formula	case	method	remark	reactive adsorption energy from the gas (negative if exothermic) [eV]
CF$_{3}$COOH adsorption on Si(100)-2×1 with a single Cl on each atom of every dimer	coverage 0.85 per nm², reacted: 1 of its O on 1 Si, 1 of its C on 1 Si, inserted into a surface bond, and in the surface 1 Si-Si bond opened	rev-vdW-DF2//r²SCAN+rVV10	not checked against measurements; other products may be lower	-0.22
tBuCOOH adsorbed on amorphous SiO2 with 4.1 Si-CH3 per nm²	coverage 0.69 per nm², reacted: C6H13O2 (with CH3 from the surface, on Si)	HSE06-D3//r²SCAN+rVV10	not checked against measurements; one small patch, and a learned potential made the glass; other products may be lower	-1.06